{"formula": "ordered Sn0.5Ge0.5Te", "sg": "Cm, no. 8", "case": "+2.4% [001]/[010] shear strain", "xc": "DFT-LDA", "strain-induced change in total energy [meV per atom]": 1.989, "τ_shear [GPa]": 0.936}